Calculations on CaCuSbTe3 (P21/m) with DFT (PBEsol) yield an average volume per atom of 28 Å³/atom.
With SevenNet-l3i5 (machine-learned potential), we obtain for intermetallic BaPd (#62) an average volume per atom of 31 Å³/atom.